Calculated properties

Li2Se2AsPS2 [Pm], 1 + 1 superlattice; RPA@r²SCAN (remark: doubtful: it includes the strain energy of another functional's geometry); formation energy -0.70 eV/atom
rhombohedral CSY$_2$ [R3m]; PET-OMat-S+D3(BJ) (machine-learned potential); formation energy -1.37 eV/atom